Computed values

## N vacancy near the interface, SiO2 on Si3N4, 4.6 Å into the amorphous Si3N4 from interface 1, at a site bonded to 3 Si
TASK results
remark: one site in one model; one charge is only metastable; the glass itself may hold the carrier; not converged with the cell's size; the same calculation in HSE06 missed its lab check
ε(+2/+1) − E_VBM, a-Si3N4: -0.20 eV